Calculated properties

[r²SCAN] Gd12 In3 O24 Pb1 in R-3, no. 148, (01-12) face: surface energy per unit area = 1.29 J m⁻²